DFT results

cyclo[C(C(CH3)2)CHCHC(CH3)CHCH](ads) → cyclo[C(C(CH2)(CH3))CHCHC(CH3)CHCH](ads) + H(ads) on Ru(0001) | optB88-vdW//rev-vdW-DF2 (remark: not checked against measurements) | energy change of the surface reaction, each species adsorbed on its own -0.33 eV